{"formula": "tetragonal Nb₂Ru₅Ti₃ (101)", "sg": "P4/mmm, no. 123", "case": "12.0 Å film", "xc": "HSE06", "work function Φ [eV]": 3.6}
{"formula": "L12 Ir₃Ti", "case": "Zr dopant on a Ti site, 1 in 8", "xc": "HSE06", "density of states within about 0.4 eV of the Fermi energy [states/eV per atom]": 0.537}
{"formula": "triclinic FeMgO₅P", "sg": "P1, no. 1", "xc": "SCAN", "highest spin magnetic moment among all atomic sites [μ_B]": 4.045}
{"formula": "Y4AlGa3O12", "sg": "P-1", "xc": "MACE-MPA-0+D3(BJ) (machine-learned potential)", "K_0 [GPa]": 191}
{"formula": "tetragonal Al₂Co₃Mn", "sg": "P4/mmm, no. 123", "xc": "PBEsol", "density of states within about 0.4 eV of the Fermi energy [states/eV per atom]": 0.600, "spin polarisation near the Fermi level [%]": 58.93, "highest spin magnetic moment among all atomic sites [μ_B]": 2.583}
{"formula": "orthorhombic Ag₂GeSTe₂ (100)", "sg": "Cmc2₁, no. 36", "case": "13.0 Å film", "xc": "r2SCAN", "VBM depth below vacuum [eV]": 5.2}
{"formula": "monoclinic AgAuPd", "sg": "C2, no. 5", "xc": "r2SCAN", "lattice parameter a [Å]": 4.947, "b-axis lattice constant [Å]": 8.572, "unit cell dimension c [Å]": 4.945, "crystallographic density D_x [g/cm3]": 13.84, "mean nearest-neighbour (NN) spacing [Å]": 2.841, "∠(a, c) of the conventional cell [°]": 109.7}
{"formula": "orthorhombic Ca₃MgO₄", "sg": "Pmmm, no. 47", "xc": "HSEsol", "calculated widest DOS gap near the Fermi level E_F [eV]": 5.530, "calculated gap between the highest occupied and lowest unoccupied levels [eV]": 5.530}